Computed values

A (100)-oriented surface of LaBiAl2O6 in I-42m (film 5.4 angstroms in thickness) was studied in DFT-LDA (remark: doubtful: it includes the strain energy of another functional's geometry), where its surface energy per unit area equals 1.26 J m-2.